DFT results

A neutral La-on-Al antisite (4-fold site) in La2AuZn4Al3 (P-4m2) (30-atom cell) was studied in DFT-r2SCAN, where its DOS within ~0.4 eV of E$_{F}$ equals 0.401 states/eV per atom.

Within SG4, cubic Al$_{7}$Cu (Fm$\bar{3}$m) is found to have a DOS within ~0.4 eV of E$_{F}$ of 0.373 states/eV per atom.

triclinic La$_{8}$SiGeP$_{4}$Se$_{2}$ (P$\bar{1}$) was studied in optPBE-vdW, where its DOS within ~0.4 eV of E$_{F}$ equals 0.359 states/eV per atom.

Within DFT-PBEsol, the point defect Sn$_{\mathrm{Ga}}$ in hexagonal Ga$_{3}$Cu$_{2}$La (P6/mmm) (substituted fraction x = 1/18) is found to have a DOS within ~0.4 eV of E$_{F}$ of 0.337 states/eV per atom.

Within DFT-r2SCAN, the point defect Co$_{\mathrm{Fe}}^{0}$ in tetragonal HfCoFeSi$_{2}$ (I$\bar{4}$m2) (25 atoms/cell) is found to have a DOS within ~0.4 eV of E$_{F}$ of 0.442 states/eV per atom.

Within r2SCAN+D3(BJ)-ATM+SOC, the point defect Hf$_{\mathrm{Ti}}$ (site 2 of 2) in monoclinic Ti$_{3}$C$_{2}$N (C2/m) (substituted fraction x = 1/15) is found to have a DOS within ~0.4 eV of E$_{F}$ of 0.252 states/eV per atom.

Within DFT-PBEsol, a neutral Au vacancy (site 4 of 7) in MnAu14Ge (Amm2) (32-atom cell) is found to have a DOS within ~0.4 eV of E$_{F}$ of 0.386 states/eV per atom, a spin polarization near the Fermi level of -14.22 % and a maximum site-projected spin moment of 4.054 Bohr magnetons.

monoclinic Au$_{3}$PdW (Cm) was studied in DFT-r2SCAN, where its DOS within ~0.4 eV of E$_{F}$ equals 0.815 states/eV per atom and its ΔH$_{mix}$ relative to WPd$_{4}$ (I4/m) and WAu$_{4}$ (I4/m) equals -54.94 meV atom⁻¹.